Computed values

| Formula | Symmetry | Theory | Remark | Energy of mixing from MgCd3S2Te2 and MgCd3Se2Te2 in the Cm structure [meV/atom] |
|---|---|---|---|---|
| Cd3MgSeSTe2 | Cm | HSE | doubtful: it includes the strain energy of another functional's geometry | 0.502 |